Calculated properties

With DFT-PBEsol, we obtain for Ba$_{4}$AgPbP (P4/mmm, #123) a volumetric mass density of 5.98 g cm⁻³ and a N(E$_{F}$) of 0.46 per eV per atom.